DFT results

PBE0-D3(BJ)//ωB97X-D3(BJ) run on gas-phase dissociative electron attachment e⁻ + Ta(NtBu)(NEt2)2 → Ta(NtBu)(NEt2)⁻ + NEt2 (remark: not checked against measurements) finished: thermochemical threshold energy at 0 K = 3.34 eV
B2GP-PLYP-D3(BJ)//ωB97X-D3(BJ) run on gas-phase dissociative ionization e⁻ + InMe3(PMe3) → InMe3 + PMe3⁺ + 2 e⁻ (remark: not checked against measurements) finished: thermochemical threshold energy at 0 K = 8.49 eV
r²SCAN-D4//ωB97X-D3(BJ) run on the gas-phase dissociative ionization e⁻ + CuCl(CNMe) → Cu(CNMe) + Cl⁺ + 2 e⁻, CNMe: methyl isocyanide (remark: not checked against measurements) finished: thermochemical threshold energy at 0 K = 18.33 eV
CCSD(T)//ωB97X-D3(BJ) run on gas-phase dissociative electron attachment e⁻ + PhNO2 → Ph + NO2⁻, parent molecule: nitrobenzene (remark: not checked against measurements) finished: thermochemical threshold energy at 0 K = 0.89 eV
r²SCAN-D4//ωB97X-D3(BJ) run on the gas-phase dissociative electron attachment e⁻ + HfMe → Hf + CH3⁻ (remark: not checked against measurements; an atom's spin-orbit lowering may be too small) finished: thermochemical threshold energy at 0 K = 3.02 eV
r²SCAN-D4//ωB97X-D3(BJ) run on gas-phase dissociative electron attachment e⁻ + GaMe2(NCO) → GaMe(NCO)⁻ + CH3 (remark: not checked against measurements) finished: thermochemical threshold energy at 0 K = 1.15 eV
ωB97M-V//ωB97X-D3(BJ) run on the gas-phase dissociative ionization e⁻ + InCpCl2 → InCpCl⁺ (rearranged) + Cl + 2 e⁻ (remark: not checked against measurements) finished: thermochemical threshold energy at 0 K = 10.44 eV
r²SCAN-D4//ωB97X-D3(BJ) run on electron-induced breakup of a free AlCl2(NSi2H6) molecule into structurally rearranged AlCl(NSi2H6)⁺, a neutral chlorine atom and 2 outgoing electrons (remark: not checked against measurements) finished: thermochemical threshold energy at 0 K = 11.88 eV